DFT results

1. W4Mo3 (R-3m): r²SCAN-L density of states within about 0.2 eV of the Fermi level 0.498 states/eV per atom
2. Cu2Mg2CsAs3 (Pmmm, no. 47): AM05 density of states within about 0.2 eV of the Fermi level 0.492 states/eV per atom
3. MoCdN2 (P6_3mc, no. 186): WC density of states within about 0.2 eV of the Fermi level 0.154 states/eV per atom
4. Co2Fe3Rh2Ir (Fmmm, no. 69): SOGGA density of states within about 0.2 eV of the Fermi level 1.329 states/eV per atom, spin polarisation near the Fermi level 5.29 %, largest spin moment on one atom 2.702 μB